Calculated properties

r2SCAN run on MgMn4Se2Te3 in I-4m2 finished: V/N = 29.8 Å^3/atom
r2SCAN+rVV10 run on C2I4O2Pt2 in C2/c, at 6 GPa finished: V/N = 22.1 Å^3/atom